Q: What does r²SCAN give for CsHgRhF6 [#149]?
A: The hole mass (in the ab plane) is 38 m_e.